First-principles data

| crystal | space group | method | remark | result |
|---|---|---|---|---|
| B2 TaRu | Pm-3m, cubic | DFT-PBEsol | - | density of states within about 0.2 eV of the Fermi level 1.478 states/eV per atom; mean Fermi velocity 3.387 10⁵ m/s; energy relative to the P4/mmm structure 34.33 meV/atom |
| GeSc4Te7 | P-3m1 | rev-vdW-DF2 | without LO-TO splitting | top optical phonon 253 cm⁻¹ |